* TaMoCo3Al7 (space group P1): optB88-vdW DOS within ~0.4 eV of EF 0.711 states/eV per atom
* CGe₇Si₈ (space group Pm), Sn-for-Si substitution (Sn(Si)) (site 3 of 8), 1 in every 16 substituted: r2SCAN DOS within ~0.4 eV of EF 0.072 states/eV per atom
* W6Se3S (space group Amm2): HSE06 DOS within ~0.4 eV of EF 0.660 states/eV per atom
* Ag₃Te₄V (space group P4̄3m): MN12-SX theoretical largest energy gap near the Fermi level 1.218 eV, theoretical energy of the lowest unoccupied state relative to the highest occupied state 1.218 eV
* CaSc₂Zn₉ (space group C2/m), (1 0 0) surface, d_slab = 8.5 Å: HISS theoretical bandgap 0.00 eV
* InGa4PSb4 (space group R3m), (11-20) surface, 8.6 Å film: PBEsol surface formation energy 0.45 J m⁻²
* MgAuF5 (space group P-1): WC theoretical largest energy gap near the Fermi level 2.816 eV, theoretical energy of the lowest unoccupied state relative to the highest occupied state 2.046 eV
* La2Co3RuGe4 (space group P-4m2), neutral Co vacancy (site 2 of 3), 30-atom cell: r2SCAN mean radial displacement of the defect's first coordination shell (positive outward) -0.102 Å, largest displacement magnitude among host-lattice atoms 0.118 Å
* LaNi₆Si₄ (space group P6̄m2), Bi-for-Si substitution (Bi(Si)) (9-fold site), 1 in every 12 substituted: HSE06 DOS within ~0.4 eV of EF 0.423 states/eV per atom
* MnWO4 (space group Cmcm), neutral H interstitial, 36-atom cell: RS-DDH (remark: not the ground state) theoretical largest energy gap near the Fermi level 3.022 eV, theoretical energy of the lowest unoccupied state relative to the highest occupied state 3.022 eV, total spin moment per cell 29 μ_B, maximum site-projected spin moment 4.414 μ_B
* CdSe₂Sn (space group P1̄), neutral Sn vacancy defect (Vac(Sn)) (site 2 of 2), relative to the pure elements, supercell of 24 atoms: rev-vdW-DF2 (remark: doubtful: it includes the strain energy of another functional's geometry) formation energy E_f 0.90 eV
* Au₄Mg₃Y₂ (space group P3̄m1), (112̄0) surface, d_slab = 9.5 Å: optB88-vdW (remark: doubtful: it includes the strain energy of another functional's geometry) surface formation energy 1.23 J m⁻²
* AlPSi (space group Cm): HSE06 lattice constant a 6.675 Å, b-axis length 3.854 Å, unit-cell parameter c 9.809 Å, density ρ 2.325 g/cm^3, mean nearest-neighbour distance 2.335 Å, average distance d_avg from Al to the 4 nearest atoms 2.385 Å
* Ca4In3 (space group R-3): LDA (remark: doubtful: it includes the strain energy of another functional's geometry) ΔEf -0.50 eV atom⁻¹
* NaLi3C2O6 (space group P-3m1): PBEsol max. Γ phonon freq. (computed cell) 1466 cm⁻¹
* GdP (space group Fm-3m), (110) surface, 10.0 Å film: r2SCAN surface formation energy 1.57 J m⁻²
* CoPd₂PtSe₆ (space group R3̄): r2SCAN K0 73 GPa
* AgBr₆K₂Ni (space group R3̄), (101̄0) surface, d_slab = 4.2 Å: LDA maximum site-projected spin moment 1.429 μ_B
* BaSn₅Te₆ (space group C2/m), (0 1 0) surface, d_slab = 20.4 Å: rev-vdW-DF2 ionization potential 4.82 eV
* Zn2CrAl3O8 (space group R-3m): DD-r²SCANH theoretical largest energy gap near the Fermi level 6.713 eV, theoretical energy of the lowest unoccupied state relative to the highest occupied state 6.713 eV, maximum site-projected spin moment 2.633 μ_B
* Ag₈Sc (space group I4/mmm), (1 1 0) surface, d_slab = 12.2 Å: r2SCAN DOS within ~0.2 eV of EF 0.451 states/eV per atom
* AgSnY₂ (space group P4/mmm): r2SCAN DOS within ~0.4 eV of EF 0.715 states/eV per atom
* CaPPt (space group P6₃/mmc), (112̄0) surface, d_slab = 4.0 Å: r²SCAN+SOC (remark: doubtful: it includes the strain energy of another functional's geometry) surface formation energy 1.18 J m⁻²
* C49 Si₂Ti (space group Cmcm), neutral Si vacancy defect (Vac(Si)) (8-fold site), supercell of 30 atoms: r2SCAN DOS within ~0.4 eV of EF 0.310 states/eV per atom
* Hf₆Pt₃ReW₂ (space group Cmmm): PET-OMat-S (machine-learned potential) arithmetic mean of the Voigt and Reuss shear moduli 65.95 GPa, aggregate Young's modulus Y (VRH) 176.2 GPa, max. Γ phonon freq. (computed cell) 177.9 cm⁻¹, Hf₂RePt–Hf₂WPt mixing energy (P4/mmm endmembers as reference) 6.152 meV per atom, polycrystalline Poisson's ratio ν (Hill average) 0.336, polycrystalline P-wave velocity 3.982 km s⁻¹
* CoNi2Zn (space group P4/mmm), (110) surface, 3.6 Å film: r2SCAN net spin moment 0.72 μ_B/atom
* CuPd₁₂Sn₃ (space group P4/mmm), Ga-for-Sn substitution (Ga(Sn)) (site 1 of 2), 1 in every 6 substituted: r²SCAN+SOC DOS within ~0.4 eV of EF 0.690 states/eV per atom
* ordered Hf₀.₂₅Zr₀.₇₅SSe (space group P1): r²SCAN+D3(BJ) lattice constant a 3.719 Å, b-axis length 6.435 Å, unit-cell parameter c 12.67 Å
* Ag₂K₂S₄Ti (space group P1): r2SCAN median optical transition energy E_med 4.818 eV
* PdCuSn2 (space group P-3m1): HSE06 (remark: doubtful: it includes the strain energy of another functional's geometry) ΔEf -0.33 eV atom⁻¹
* ordered Ge₀.₁₂₅Si₀.₈₇₅ (space group R3̄m), Mg-for-Si substitution (Mg(Si)) (next to 6 Si), 1 in every 28 substituted: N12-SX DOS within ~0.4 eV of EF 0.400 states/eV per atom
* Hf4Bi2SbP (space group P-3m1), Ga substituting for Sb, 1 in 4: r2SCAN DOS within ~0.4 eV of EF 0.383 states/eV per atom